r2SCAN run on Fe4IrPdSi2 (P-4m2) finished: net spin moment = 1.3 μ_B/atom